Calculated properties

LDA run on WReS2Te2 (Pm), sheet, 1 layer finished: density of states N(E) averaged over approximately E_F ± 0.2 eV = 0.407 states/eV per atom
LDA run on monoclinic VSnS4 (P2/m) finished: density of states N(E) averaged over approximately E_F ± 0.2 eV = 0.514 states/eV per atom, electron spin polarization in an energy window around E_F = 27.66 %, largest on-site spin moment = 0.515 Bohr magnetons
r²SCAN run on hexagonal MoN (P63/mmc), (10-10) facet, thickness t = 9.9 Å finished: density of states N(E) averaged over approximately E_F ± 0.2 eV = 0.492 states/eV per atom
WC run on AgCu (R-3m), (11-20) surface, 8.3 Å film finished: density of states N(E) averaged over approximately E_F ± 0.2 eV = 0.322 states/eV per atom
r²SCAN run on tetragonal BaIn2SiGe (I4mm), (100) facet, thickness t = 9.2 Å finished: density of states N(E) averaged over approximately E_F ± 0.2 eV = 0.459 states/eV per atom
r²SCAN run on K2NiF4-type Sr2VO4, (001) facet, thickness t = 12.6 Å finished: density of states N(E) averaged over approximately E_F ± 0.2 eV = 0.334 states/eV per atom, electron spin polarization in an energy window around E_F = 97.97 %, largest on-site spin moment = 0.985 Bohr magnetons
r2SCAN+D4 run on Ag2In3 (P-3m1), (0001) surface, 17.5 Å film (remark: doubtful) finished: density of states N(E) averaged over approximately E_F ± 0.2 eV = 0.307 states/eV per atom
PBE run on WCoSi (Pnma), (100) surface, 6.0 Å film finished: density of states N(E) averaged over approximately E_F ± 0.2 eV = 0.709 states/eV per atom